Calculated properties

At the RPBE level, a Si-for-Ti substitution in rock-salt TiN (remark: not checked against measurements) shows a relaxation volume of -2.4 Å³, a strain derivative of the formation energy under tensile biaxial strain in the (001) plane of 61 meV/% and a ∂E_form/∂ε for [100] uniaxial loading with free lateral relaxation, tensile strain positive of 25 meV/%. At the LAK on r2SCAN geometries level, an O atom (bonded to 1 In and 2 Ga at 1.83 to 2.30 Å) in reduced-density amorphous InGaZnO₄ (ρ = 5.53 g cm⁻³) (melt-quench model no. 6, without defects) (remark: such values missed their lab check; a learned potential made the glass) shows a C_Q(¹⁷O) of -4.30 MHz. At the B2GP-PLYP-D3(BJ)//ωB97X-D3(BJ) level, the gas-phase dissociative electron attachment e⁻ + c-C5F8 → C5F7⁻ (SMILES F[C]1C(F)=C(F)C(F)(F)C1(F)F) + F (parent molecule: octafluorocyclopentene) (remark: not checked against measurements) shows a thermochemical threshold at 0 K of 2.12 eV. According to LDA, Ruddlesden-Popper Ca2HfO4 ((001) film at -2% biaxial strain, space group Pbca, the ideal Ruddlesden-Popper cell's axes a ≤ b) (remark: the same calculation in PBEsol on the r2SCAN+rVV10 structure missed its lab check) has an ion-clamped dielectric constant in the a direction of 4.11, an ε∞ (E ∥ b) of 4.11 and a high-frequency relative permittivity parallel to the c axis of 4.05. At the rev-vdW-DF2 level, dissociation of adsorbed AlH₃(N(CH₃)₃) into adsorbed AlH₂(N(CH₃)₃) and an adsorbed H atom on the (0001) surface of Ru (remark: this method puts whole depositions too far uphill) shows a reaction energy with each species adsorbed separately of -0.02 eV. According to r²SCAN, Ru migration by the interstitial mechanism in Si2N2O (Cmc21) (path: the lowest for long-range travel along one line, charge +1) (remark: a rival form or path lies close; the supercell may bias an open shell's anisotropy; not checked against measurements) has a lowest eigenvalue of the saddle-point elastic dipole tensor relative to the orientation-averaged ground state (positive for lattice expansion) of 1.7 eV, a middle eigenvalue of ΔP = P_saddle − ⟨P_ground state⟩, with ⟨ ⟩ the average over orientations (positive for lattice expansion) of 3.5 eV and a largest principal value of the saddle-point elastic dipole tensor relative to the orientationally averaged ground-state dipole tensor (positive for lattice expansion) of 9.3 eV. At the RPBE on rescaled r2SCAN geometries level, a freestanding (0001) thin film (t = 0.86 nm) of Os (P6₃/mmc, no. 194) (4 atomic layers thick, [11̄00] transport direction, T = 300 K) (remark: not checked against measurements) shows a ballistic Landauer conductance per width of 16.0 G₀/nm, a Sharvin conductance per unit area of 1.43 ×10¹⁵ S/m², a ballistic G/A as a fraction of the bulk value of 1.28 and a fraction of bulk conductivity at the same constant scattering time of 1.09. According to HISS, the Ge–vacancy pair (v(C)–Ge(C)) in cubic diamond (C) (total spin moment of 1 μB in the +1 charge state and 2 μB in the 0 charge state) (remark: such values missed their lab check) has a relaxation energy in charge state +1, from the equilibrium geometry of charge state 0 of 0.07 eV, a SHR in charge state +1, from the geometry of charge state 0 of 1.2, an effective mode energy in charge state +1, one-dimensional +1/0 configuration coordinate of 59 meV, a relaxation energy in charge state 0, from the equilibrium geometry of charge state +1 of 0.08 eV, a SHR in charge state 0, from the geometry of charge state +1 of 1.2 and an effective mode energy in charge state 0, one-dimensional +1/0 configuration coordinate of 63 meV. According to PBEsol ΔSCF on r2SCAN geometries, C on Si's site next to Mg on Si's site in β-Si3N4 (P63/m) (charge 0, atom: N with 1 C at 1.32 Å, 1 Si at 1.73 Å and 1 Mg at 2.00 Å, 1.3 Å from the defect) (remark: such values missed their lab check) has a N 1s core-level shift relative to the same site in the perfect crystal of -0.19 eV and a ΔEB(N 1s) relative to the perfect-crystal N site average of -0.09 eV. At the r2SCAN+rVV10 level, a full inhibitor layer of butylphosphonic acid (bound by BuPO3H2 + OH* → PC4H10O3* + H2O) on amorphous MoO₃ with an OH density of 4.1 nm⁻², as a model of native Mo oxide (1.46 nm² supercell, coverage of 3.4 molecules/nm²) (remark: one patch of a glass that a learned potential made; sensitive to the site; some protons have moved) shows a widest pinhole diameter upon removal of the most weakly adsorbed molecule of 2.6 Å, a fractional coverage based on van der Waals radii of 0.94, a D_max of the openings in the layer of 1.7 Å and a mean molecular height above the surface, measured to the topmost atom of 4.7 Å. At the G₀W₀@r2SCAN + r2SCAN relaxation energies level, a W-for-Ca substitution in CaF₂ (Fm3̄m, no. 225) (remark: spin-orbit coupling matters here, and is left out; less sure for a partly filled d or f shell; an unsure finite-size correction; the carriers may be the host's own; a charge may not be stable; the host's gap may be too narrow; not converged with the cell's size; not checked against measurements) shows a (+4/+3) defect level above the top of the valence band of 2.69 eV. According to r2SCAN+rVV10, a freestanding (011)-oriented HfO₂ thin film 8 cation layers thick, cut from the ferroelectric orthorhombic Pca2_1 phase (polar c axis, 1×2 supercell, 1 F⁻ adsorbed on the positive surface and as many O replaced by F on the negative surface per 74 Å² cell) (remark: not checked against measurements) has a percent change in the distance between cation planes 1 and 2 with respect to the bulk (counting from the positively polarized surface) of -26.9 %, a percent change in the distance between cation planes 2 and 3 with respect to the bulk (counting from the positively polarized surface) of 19.0 %, a percent change in the distance between cation planes 3 and 4 with respect to the bulk (counting from the positively polarized surface) of -7.6 %, a percent change in the distance between cation planes 4 and 5 with respect to the bulk (counting from the positively polarized surface) of 5.2 %, a percent change in the distance between cation planes 5 and 6 with respect to the bulk (counting from the positively polarized surface) of -1.5 % and a percent change in the distance between cation planes 6 and 7 with respect to the bulk (counting from the positively polarized surface) of 9.1 %. At the PBEsol on HSE06 geometries level, interstitial H (charge -1; 0.6 Å into the amorphous SiO2 from the interface at the Si face (0001) of 4H-SiC; nearest its centre are H at 0.0 Å, Si at 1.5 Å and O at 2.7 Å) in a stack of SiO₂ on polar 4H-SiC surfaces (remark: atoms' shifts narrowly missed their lab check; one small model of the interface) shows a change in initial-state Si 2p binding energy caused by the defect at one atom 3.4 Å from its centre of -0.43 eV. At the rev-vdW-DF2//r2SCAN+rVV10 level, MoO2Cl2 adsorbed on a full inhibitor layer of benzotriazole (bound by benzotriazole → C6H5N3*; 2.0 per nm²) on clean (110) facet of Mo (1.54 nm² supercell) (remark: not checked against measurements) shows a molecular ΔE_ads (negative for binding) of -2.73 eV. At the ωB97M-V/SMD//B3LYP-D4 level, H₃PO₄-assisted hydrolysis of the Si–N bond in the silicon nitride cluster model Si(NHSiH₃)(NH₂)₂-NH₂ in aqueous solution (3 extra explicit H2O, [etchant] = 1 M, associative alternative to the lowest pathway found) (remark: this method missed its lab check; ωB97M-V's Si-N barriers are far below those from measured etch rates) shows a Δ‡G at 25 °C (greatest increase from the reactants or any preceding local minimum) of 30.0 kJ mol⁻¹. According to PBE0-D3(BJ)/SMD//B3LYP-D4, the aqueous oxidation of the Si-H bond of Si(SiH3)(PH2)(OH)-H (a cluster model of silicon with phosphorus) by peracetic acid (explicit solvation by 3 extra waters, 1 molar etchant, oxidation in more than one elementary step) (remark: this method missed its lab check; the change with temperature is unreliable) has a log10(k_Eyring/s⁻¹) per bond at 80 °C with 1 mol/L etchant of -2.7. According to rev-vdW-DF2//r2SCAN+rVV10, the reaction AlMe3 → AlMe2* + Me* (AlMe3 = trimethylaluminium) at a full inhibitor layer of aniline (bound by aniline → C6H6N* + ½ H2; 2.0 per nm²), less one molecule per cell, on clean (110) facet of W (1.48 nm² supercell) (remark: not checked against measurements) has a transition-state energy referenced to the reactants at infinite separation of -1.73 eV, an activation barrier from the adsorbed state of 0.15 eV and a ΔE, separated reactants → adsorbed products of -2.38 eV. According to rev-vdW-DF2, CHCHCHCHC on Al/Ni-terminated NiAl(110) has a minimum bond length from adsorbed-species carbon to surface nickel of 1.93 Å, a minimum bond length from adsorbed-species carbon to surface aluminum of 2.15 Å, a minimum bond length from adsorbed-species hydrogen to surface nickel of 1.76 Å, a longest intra-adsorbate C-C bond length of 1.43 Å and a longest C-H bond length in the adsorbate of 1.16 Å. At the ωB97M-V//PBE0-D3(BJ) level, the gas-phase reaction Al(CH3CH(CH2)CH3)2(iPr-amd) → Al(CH3CH(CH2)CH3)2 + iPr-amd (iPr-amd: N,N'-diisopropylacetamidinate) (remark: not checked against measurements) shows a molar enthalpy of reaction at 298 K of 525.6 kJ mol⁻¹. According to r²SCAN, an H on metal at interstitial H (charge -1) in amorphous In-Ga-Zn-O (In:Ga:Zn = 4:2:3) (remark: such values missed their lab check, which had only other elements; a learned potential made the glass; some sites include a lasting rearrangement of the glass; most sites probably have a lower form) has a mean magnitude of the ²H quadrupolar coupling constant C_Q over 23 sites of 0.056 MHz, a lower end of the range of ²H C_Q magnitudes at 23 sites of 0.033 MHz, a ²H C_Q magnitude (max. of 23 sites) of 0.074 MHz, a 1σ variation over 23 sites in the unsigned ²H NMR quadrupolar coupling C_Q of 0.012 MHz, a size of the quadrupole coupling C_Q of ²H (mean over the 8 sites where it's bonded to 2 In) of 0.057 MHz and a size of the quadrupole coupling C_Q of ²H (mean over the 5 sites where it's bonded to 1 In and 1 Zn) of 0.064 MHz. At the rev-vdW-DF2 level, the band of the Ge-H stretch of GeH bonded to three Ge (9 modes per cell) on Ge(111), with one H on each top Ge atom (1.2 nm² cell) (remark: not checked against measurements) shows an infrared band strength per cell for out-of-plane polarisation of 230 km/mol. At the rev-vdW-DF2 level, *CH₃C(CH₂)(CH₃)N → *CH₃C(CH₃)N + *CH₂ on the Al-terminated (110) facet of Al₃Ta (remark: not checked against measurements) shows a reaction energy with each species adsorbed separately of 0.12 eV. At the r²SCAN level, an O vacancy with added N near the interface of amorphous Al2O3 on bixbyite In2O3(001) (0.1 Å into the amorphous Al2O3 from interface 1) (remark: one site in one model; a metastable level in HSE06; includes a wider rearrangement of the stack; the same calculation in HSE06 missed its lab check) shows an ε(+1/0) relative to the valence band maximum of bixbyite In₂O₃ of 1.21 eV. According to rev-vdW-DF2, cyclo[CCCH(O)CHCH] adsorbed on Ir(211) (remark: this method missed its lab check) has a ΔE_form with H₂O, CH₄ and H₂ gases as the energy reference of 5.48 eV.